[r²SCAN] GaAuMgCa (C2/m): average partial charge on calcium by Bader partitioning = 1.37 e, average partial charge on magnesium by Bader partitioning = 1.08 e, average partial charge on gold by Bader partitioning = -2.18 e, average partial charge on gallium by Bader partitioning = -0.27 e
[r²SCAN] BiMg8 (I4/mmm): average partial charge on magnesium by Bader partitioning = 0.32 e, average partial charge on bismuth by Bader partitioning = -2.54 e
[r²SCAN] Ga4Ag3MgSr2 (P-4m2): average partial charge on strontium by Bader partitioning = 1.39 e, average partial charge on magnesium by Bader partitioning = 1.43 e, average partial charge on silver by Bader partitioning = -0.79 e, average partial charge on gallium by Bader partitioning = -0.46 e
[r2SCAN+rVV10] BaPoS3 (Pnma): average partial charge on barium by Bader partitioning = 1.55 e, average partial charge on polonium by Bader partitioning = 1.34 e, average partial charge on sulfur by Bader partitioning = -0.96 e
[r2SCAN+rVV10] PdC6N4H8Cl2 (P-1): average partial charge on palladium by Bader partitioning = 0.79 e, average partial charge on carbon by Bader partitioning = 0.30 e, average partial charge on nitrogen by Bader partitioning = -0.80 e, average partial charge on hydrogen by Bader partitioning = 0.22 e, average partial charge on chlorine by Bader partitioning = -0.57 e
[r²SCAN] GaMgYLa (F-43m): average partial charge on lanthanum by Bader partitioning = 0.89 e, average partial charge on yttrium by Bader partitioning = 1.27 e, average partial charge on magnesium by Bader partitioning = -0.21 e, average partial charge on gallium by Bader partitioning = -1.95 e
[r²SCAN] AlTaHf2 (P4/mmm): average partial charge on hafnium by Bader partitioning = 0.82 e, average partial charge on tantalum by Bader partitioning = -0.83 e, average partial charge on aluminum by Bader partitioning = -0.82 e
[r²SCAN] Ba3H2As4O14 (C2/c): average partial charge on barium by Bader partitioning = 1.70 e, average partial charge on hydrogen by Bader partitioning = 0.65 e, average partial charge on arsenic by Bader partitioning = 2.78 e, average partial charge on oxygen by Bader partitioning = -1.25 e
[r²SCAN] Ti2SrBaO6 (I4mm): average partial charge on barium by Bader partitioning = 1.57 e, average partial charge on strontium by Bader partitioning = 1.64 e, average partial charge on titanium by Bader partitioning = 2.31 e, average partial charge on oxygen by Bader partitioning = -1.31 e
[r2SCAN+rVV10] Tb2NdRb3S6 (C2/m): average partial charge on rubidium by Bader partitioning = 0.80 e, average partial charge on neodymium by Bader partitioning = 1.96 e, average partial charge on terbium by Bader partitioning = 1.97 e, average partial charge on sulfur by Bader partitioning = -1.38 e
[r²SCAN] RuRhPt (Pmmn): average partial charge on ruthenium by Bader partitioning = 0.25 e, average partial charge on rhodium by Bader partitioning = 0.09 e, average partial charge on platinum by Bader partitioning = -0.34 e
[r²SCAN] ZrInCuSeS2 (Cmcm): average partial charge on copper by Bader partitioning = 0.38 e, average partial charge on indium by Bader partitioning = 0.75 e, average partial charge on zirconium by Bader partitioning = 2.09 e, average partial charge on selenium by Bader partitioning = -0.98 e, average partial charge on sulfur by Bader partitioning = -1.12 e